{"compound": "Sc₂CI₂", "space_group": "P3̄m1", "system": "-0.5% equibiaxial strain in (0001)", "method": "PET-OMat-S+D3(BJ) (machine-learned potential)", "total energy per atom referenced to zero strain [meV atom⁻¹]": 0.626, "average in-plane stress (tensile positive) [GPa]": -0.899}
{"compound": "Ti₃Pd₂PtIn₃", "space_group": "P6̄2m", "system": "uniaxially strained by +3.6% along [0001], zero transverse strain", "method": "PET-OMat-S (machine-learned potential)", "total energy per atom referenced to zero strain [meV atom⁻¹]": 6.597, "applied uniaxial stress (σ > 0 for tension) [GPa]": 3.246}
{"compound": "Pb₄Sn₃S₆Se", "space_group": "Cm", "system": "+2% axial strain in the [010] direction", "method": "SG4", "total energy per atom referenced to zero strain [meV atom⁻¹]": 1.777, "applied uniaxial stress (σ > 0 for tension) [GPa]": 1.159}
{"compound": "Rb₂K₂CdBi₂", "space_group": "R3̄m", "system": "+2% equibiaxial strain in (101̄0)", "method": "SevenNet-l3i5 (machine-learned potential)", "total energy per atom referenced to zero strain [meV atom⁻¹]": 2.198, "average in-plane stress (tensile positive) [GPa]": 0.332}
{"compound": "ordered In₀.₅Ga₀.₂₅Al₀.₂₅Sb", "space_group": "Amm2", "system": "-0.5% equibiaxial strain in (001)", "method": "MACE-MPA-0 (machine-learned potential)", "total energy per atom referenced to zero strain [meV atom⁻¹]": 0.280, "average in-plane stress (tensile positive) [GPa]": -0.274}
{"compound": "BaSrIrMg", "space_group": "R3m", "system": "(0001) in-plane biaxial strain of +2.4%, no out-of-plane cell relaxation", "method": "MACE-MPA-0 (machine-learned potential)", "total energy per atom referenced to zero strain [meV atom⁻¹]": 9.985, "average in-plane stress (tensile positive) [GPa]": 1.697}
{"compound": "R-phase BiFeO₃", "system": "under +6.75% shear between [11̄00] and [0001]", "method": "PET-OMat-S+D3(BJ) (machine-learned potential)", "total energy per atom referenced to zero strain [meV atom⁻¹]": 9.026, "σ_shear [GPa]": 3.183}
{"compound": "B₆PBi₃Sb₂", "space_group": "P3m1", "system": "+1.6% axial strain in the [11̄00] direction", "method": "r2SCAN meta-GGA", "total energy per atom referenced to zero strain [meV atom⁻¹]": 2.510, "applied uniaxial stress (σ > 0 for tension) [GPa]": 2.837}
{"compound": "TiSHCl", "space_group": "R3m", "system": "-0.8% equibiaxial strain in (0001)", "method": "CHGNet 0.3.0+D3(BJ) (machine-learned potential)", "total energy per atom referenced to zero strain [meV atom⁻¹]": 1.051, "average in-plane stress (tensile positive) [GPa]": -1.357}
{"compound": "In2TeSe", "space_group": "Fmmm", "system": "-2.25% biaxial strain in the (010) plane, other dimensions held", "method": "MACE-MPA-0 (machine-learned potential)", "total energy per atom referenced to zero strain [meV atom⁻¹]": 7.191, "average in-plane stress (tensile positive) [GPa]": -1.703}
{"compound": "MoPt₄", "space_group": "I4/m", "system": "+1.2% equibiaxial strain in (001)", "method": "MEAM (force field)", "total energy per atom referenced to zero strain [meV atom⁻¹]": 3.317, "average in-plane stress (tensile positive) [GPa]": 2.835}
{"compound": "AgGaSe₂O₈", "space_group": "C2/m", "system": "+1.2% axial strain in the [001] direction", "method": "GGA-PBEsol", "total energy per atom referenced to zero strain [meV atom⁻¹]": 0.047, "applied uniaxial stress (σ > 0 for tension) [GPa]": 0.420}
{"compound": "SnHg₃Se₄", "space_group": "I4̄2m", "system": "uniaxially strained by +2% along [100], zero transverse strain", "method": "r2SCAN meta-GGA", "total energy per atom referenced to zero strain [meV atom⁻¹]": 1.884, "applied uniaxial stress (σ > 0 for tension) [GPa]": 0.997}
{"compound": "HfTaV₂C₄", "space_group": "C2/m", "system": "+4.5% axial strain in the [100] direction", "method": "PET-MAD-S 1.6 (machine-learned potential)", "total energy per atom referenced to zero strain [meV atom⁻¹]": 19.93, "applied uniaxial stress (σ > 0 for tension) [GPa]": 13.84}
{"compound": "Co7Ag", "space_group": "Fmm2", "system": "+3% biaxial strain in the (001) plane", "method": "EAM (force field)", "total energy per atom referenced to zero strain [meV atom⁻¹]": 14.79, "average in-plane stress (tensile positive) [GPa]": 6.304}
{"compound": "Sc₃CoPt₂", "space_group": "P4/mmm", "system": "+1.5% equibiaxial strain in (001)", "method": "CHGNet 0.3.0 (machine-learned potential)", "total energy per atom referenced to zero strain [meV atom⁻¹]": 0.425, "average in-plane stress (tensile positive) [GPa]": 0.311}
{"compound": "Pd2Pb", "space_group": "P63/mmc", "system": "-2% biaxial strain in the (0001) plane", "method": "r2SCAN meta-GGA", "total energy per atom referenced to zero strain [meV atom⁻¹]": 12.19, "average in-plane stress (tensile positive) [GPa]": -5.467}
{"compound": "Rb2TeO2F4", "space_group": "I4/m", "system": "-1.5% uniaxial strain along [100]", "method": "SevenNet-0 (machine-learned potential)", "total energy per atom referenced to zero strain [meV atom⁻¹]": 0.192, "applied uniaxial stress (σ > 0 for tension) [GPa]": -0.186}
{"compound": "Mo₄Ru₆CoNi", "space_group": "Cm", "system": "uniaxially strained by +1.5% along [001], zero transverse strain", "method": "PET-OMAD-S (machine-learned potential)", "total energy per atom referenced to zero strain [meV atom⁻¹]": 3.669, "applied uniaxial stress (σ > 0 for tension) [GPa]": 5.806}
{"compound": "ordered In₀.₇₅Al₀.₂₅As₀.₅Sb₀.₅", "space_group": "P4̄m2", "system": "+1.2% axial strain in the [100] direction", "method": "r2SCAN meta-GGA", "total energy per atom referenced to zero strain [meV atom⁻¹]": 0.968, "applied uniaxial stress (σ > 0 for tension) [GPa]": 0.874}
{"compound": "Os2PO5", "space_group": "I41/amd", "system": "-1% uniaxial strain along [001]", "method": "GGA-PBEsol", "remark": "doubtful", "total energy per atom referenced to zero strain [meV atom⁻¹]": 0.523}
{"compound": "anatase (TiO₂)", "system": "-3% equibiaxial strain in (001)", "method": "r2SCAN meta-GGA", "total energy per atom referenced to zero strain [meV atom⁻¹]": 20.04, "average in-plane stress (tensile positive) [GPa]": -9.209}
{"compound": "Ta₃WB₃", "space_group": "R3m", "system": "+2.25% axial strain in the [0001] direction", "method": "MACE-MPA-0 (machine-learned potential)", "total energy per atom referenced to zero strain [meV atom⁻¹]": 2.797, "applied uniaxial stress (σ > 0 for tension) [GPa]": 3.253}
{"compound": "Mg2ZnSe2Te", "space_group": "I-4m2", "system": "+2.25% shear strain between [100] and [001]", "method": "GGA-PBEsol", "total energy per atom referenced to zero strain [meV atom⁻¹]": 0.805, "σ_shear [GPa]": 0.428}